the isolated neutral Rb–Ru diatomic system (head-on approach along the lowest potential curve found, at the stated c.m. energy) was studied in scalar-relativistic Hartree-Fock (remark: not checked against measurements), where its distance of closest approach (at 1 eV) equals 2.588 Å, its distance of closest approach (at 3 eV) equals 2.164 Å, its distance of closest approach (at 10 eV) equals 1.746 Å, its distance of closest approach (at 30 eV) equals 1.448 Å, its distance of closest approach (at 100 eV) equals 1.153 Å and its distance of closest approach (at 300 eV) equals 0.910 Å.

Within scalar-relativistic ωB97M-V, the isolated neutral Cr–Mo diatomic system (head-on approach along the lowest potential curve found, at the stated c.m. energy) (remark: not checked against measurements) is found to have a distance of closest approach (at 1 eV) of 1.619 Å, a distance of closest approach (at 3 eV) of 1.515 Å, a distance of closest approach (at 10 eV) of 1.364 Å, a distance of closest approach (at 30 eV) of 1.199 Å, a distance of closest approach (at 100 eV) of 0.989 Å and a distance of closest approach (at 300 eV) of 0.794 Å.

Within scalar-relativistic ωB97M-V, the isolated neutral Zn–Bi diatomic system (head-on approach along the lowest potential curve found, at the stated c.m. energy) (remark: not checked against measurements) is found to have a distance of closest approach (at 300 eV) of 0.925 Å, a distance of closest approach (at 1000 eV) of 0.683 Å and a distance of closest approach (at 3000 eV) of 0.502 Å.

Within scalar-relativistic Hartree-Fock, the isolated neutral Na–Pb diatomic system (head-on approach along the lowest potential curve found, at the stated c.m. energy) (remark: not checked against measurements; lacks spin-orbit coupling, which matters here) is found to have a distance of closest approach (at 1 eV) of 2.191 Å, a distance of closest approach (at 3 eV) of 1.970 Å, a distance of closest approach (at 10 eV) of 1.641 Å, a distance of closest approach (at 30 eV) of 1.338 Å and a distance of closest approach (at 100 eV) of 1.047 Å.

the isolated neutral P–Ca diatomic system (head-on approach along the lowest potential curve found, at the stated c.m. energy) was studied in scalar-relativistic r2SCAN (remark: not checked against measurements), where its distance of closest approach (at 1000 eV) equals 0.4408 Å and its distance of closest approach (at 3000 eV) equals 0.2824 Å.

the isolated neutral Cu–Ga diatomic system (head-on approach along the lowest potential curve found, at the stated c.m. energy) was studied in scalar-relativistic ωB97M-V (remark: not checked against measurements), where its distance of closest approach (at 1000 eV) equals 0.554 Å and its distance of closest approach (at 3000 eV) equals 0.3893 Å.

an isolated pair of neutral Na and La atoms (lowest electronic state found, head-on collision, by centre-of-mass energy) was studied in scalar-relativistic r2SCAN (remark: not checked against measurements; r2SCAN's free La atom has a configuration that isn't the lowest in CCSD(T)), where its distance of closest approach (at 1 eV) equals 2.320 Å, its distance of closest approach (at 3 eV) equals 2.040 Å, its distance of closest approach (at 10 eV) equals 1.701 Å, its distance of closest approach (at 30 eV) equals 1.371 Å and its distance of closest approach (at 100 eV) equals 1.009 Å.

Within scalar-relativistic CCSD(T), the isolated neutral O–Sr diatomic system (head-on approach along the lowest potential curve found, at the stated c.m. energy) (remark: not checked against measurements) is found to have a distance of closest approach (at 1 eV) of 1.452 Å, a distance of closest approach (at 3 eV) of 1.389 Å, a distance of closest approach (at 10 eV) of 1.249 Å, a distance of closest approach (at 30 eV) of 1.064 Å, a distance of closest approach (at 100 eV) of 0.846 Å and a distance of closest approach (at 300 eV) of 0.643 Å.

the isolated neutral Ca–Lu diatomic system (head-on approach along the lowest potential curve found, at the stated c.m. energy) was studied in scalar-relativistic PBE0 (remark: not checked against measurements), where its distance of closest approach (at 1000 eV) equals 0.601 Å and its distance of closest approach (at 3000 eV) equals 0.4296 Å.

Within scalar-relativistic r2SCAN, an isolated pair of neutral Fe and Y atoms (lowest electronic state found, head-on collision, by centre-of-mass energy) (remark: not checked against measurements) is found to have a distance of closest approach (at 1 eV) of 1.613 Å, a distance of closest approach (at 3 eV) of 1.532 Å, a distance of closest approach (at 10 eV) of 1.390 Å, a distance of closest approach (at 30 eV) of 1.217 Å, a distance of closest approach (at 100 eV) of 0.996 Å and a distance of closest approach (at 300 eV) of 0.796 Å.

Within scalar-relativistic ωB97M-V, the isolated neutral Si–Ge diatomic system (head-on approach along the lowest potential curve found, at the stated c.m. energy) (remark: not checked against measurements) is found to have a distance of closest approach (at 1000 eV) of 0.4796 Å and a distance of closest approach (at 3000 eV) of 0.3184 Å.

the isolated neutral Lu–Hf diatomic system (head-on approach along the lowest potential curve found, at the stated c.m. energy) was studied in scalar-relativistic PBE0 (remark: not checked against measurements; lacks spin-orbit coupling, which matters here), where its distance of closest approach (at 1 eV) equals 2.057 Å, its distance of closest approach (at 3 eV) equals 1.918 Å, its distance of closest approach (at 10 eV) equals 1.694 Å, its distance of closest approach (at 30 eV) equals 1.458 Å and its distance of closest approach (at 100 eV) equals 1.193 Å.